{"compound": "NiGeO3", "space_group": "R-3", "method": "r²SCAN", "shear modulus μ [GPa]": 105, "elastic modulus [GPa]": 271}
{"compound": "Mg2AlSbN4", "space_group": "Pmn21", "method": "r²SCAN", "shear modulus μ [GPa]": 79, "elastic modulus [GPa]": 201}
{"compound": "orthorhombic WCrO₄", "space_group": "Cmmm, No. 65", "method": "r²SCAN+DMFT at 600 K", "resistivity change with the assumed scattering rate scaled by 0.1 [%]": 84}
{"compound": "LaCuSe2", "space_group": "P21/c", "method": "r²SCAN", "κ_L along a at 300 K (BTE, r2SCAN) [W/(m K)]": 1.21, "lattice thermal conductivity along the b axis at 300 K (BTE, r2SCAN) [W/(m K)]": 1.42, "c-axis lattice thermal conductivity at 300 K from the Boltzmann transport equation with r2SCAN [W/(m K)]": 1.21, "r2SCAN BTE mean free path Λ_50 at 50% thermal conductivity accumulation at 300 K [nm]": 23.2, "isotope-pure κ_ph at T = 300 K, averaged over directions (BTE, r2SCAN) [W/(m K)]": 1.28, "Γ_4ph/Γ_total of heat-carrying phonons at 300 K (r2SCAN, BTE) [%]": 16.0}